Simulation summary

Zr4PdAu in P4/mmm, (110) surface, 9.3 Å film | HSE06 | workfunction: 3.65 eV
PtPdAgAl in #99, neutral platinum-on-aluminum antisite defect, 32-atom cell | r²SCAN (remark: doubtful: the result may have an error that comes from the set-up or the analysis) | mean radial shift ⟨Δr⟩ of the defect's first neighbours (negative if inward): 0.038 Å
Au3Ag in #25, neutral missing silver atom, 32-atom cell, Ag-rich | WC (remark: doubtful: it includes the strain energy of another functional's geometry) | formation energy: 1.31 eV
B1 AgCl, silver-site mercury, 1 in 16 | GFN1-xTB (tight binding) | theoretical largest spacing between adjacent energy levels near the Fermi level: 1.742 eV | theoretical occupied-unoccupied gap: 0.000 eV; vs measured: undoped AgCl (Fm-3m): band gap 3.2 eV (indirect)